PET-MAD-S 1.6 (machine-learned potential) predicts that Sc6S2OSe6 in Imm2 (-3.6% (001) biaxial strain) has a cell volume per atom of 32 A^3/atom.
hybrid DFT (HSE06) gives Co4Ir3 in R3m (+2% [1-100] uniaxial strain) a near-Fermi-level density of states (DOS, window half-width ≈ 0.2 eV) of 0.421 states/eV per atom, a spin polarization ratio near the Fermi energy of -17.20 % and a max. atomic spin moment m_s of 2.216 μ_B.
r2SCAN+rVV10 predicts that Ru2RhNi2Pt5 in R-3m has a near-Fermi-level density of states (DOS, window half-width ≈ 0.2 eV) of 1.455 states/eV per atom.
DFT (PBEsol) predicts that In2Co3Pd2 in C2/m has a softest optical mode frequency at q = 0 (negative if unstable) of 82.05 cm^-1.
DFT (r2SCAN) predicts that Mg2Mo4NiRh5 in I4/mmm (+2% biaxial strain in the (001) plane) has a lattice parameter a of 4.015 Å, a c-axis length of 21.83 Å, a ρ_calc of 9.492 g/cc, an avg. NN distance r_NN of 2.687 Å, a minimum first-shell coordination distance d_min of Ni of 2.733 Å and a largest Ni–ligand distance in the first coordination shell of 2.839 Å.
hybrid DFT (HSE06) gives K2TeF2Cl4 in I4/mmm (remark: doubtful: two programs disagree under PBEsol) a c-axis length of 9.187 Å and an average distance from the Te site to its 2 nearest neighbors of 2.024 Å.
CHGNet 0.3.0 (machine-learned potential) predicts that rutile MgF2 in P42/mnm (-2% biaxial strain in the (001) plane) has a softest optical mode frequency at q = 0 (negative if unstable) of 69.97 cm^-1.
PET-MAD-S 1.6 (machine-learned potential) gives BiPtSe in Pmn21 a bulk modulus B_0 of 90 GPa.
BLYP predicts that Ni3Pd2PtCr4 in P4mm (remark: not the ground state; doubtful) has a max. atomic spin moment m_s of 0.490 μ_B.
CAM-B3LYP predicts that SC16 gallium arsenide (under uniaxial strain of -4.5% in the [111] direction, other dimensions fixed) has a ΔE vs. the undeformed cell of 22.63 meV/atom and a uniaxial stress σ (positive in tension) of -7.798 GPa.
DFT (PBEsol) predicts that ordered LaGe0.25Si0.75 in Pmm2 (+1.5% (001) biaxial strain) has a cell volume per atom of 26 A^3/atom.
DFT (r2SCAN) predicts that CuZrF6 (copper(II) hexafluorozirconate) in P-1 has a net magnetization of 0.1 Bohr magnetons per atom.
DFT (PBEsol) gives Mn3Ag5 in P2/m a theoretical band gap E_g of 0.0 eV.
r2SCAN+D3(BJ) gives RuSe4 in C2/m a near-Fermi-level density of states (DOS, window half-width ≈ 0.4 eV) of 0.310 states/eV per atom.
SevenNet-l3i5 (machine-learned potential) gives NiPd3Ti2Ge3 in Amm2 an arithmetic mean of the Voigt and Reuss shear moduli of 34.74 GPa, a polycrystalline Young's modulus (Hill) of 96.71 GPa, a Hill-averaged Poisson ratio of 0.392, a longitudinal acoustic velocity (polycrystalline average) of 4.861 km s⁻¹, a transverse elastic wave velocity in the polycrystal of 2.050 km s⁻¹ and an elastic-constant Debye temperature T_D of 277.2 K.
v2-sregTM gives ZnCuIrCo in F-43m (remark: doubtful: the run may have ended in a false, metastable or unconverged electronic or spin state) a net magnetization of 0.6 Bohr magnetons per atom.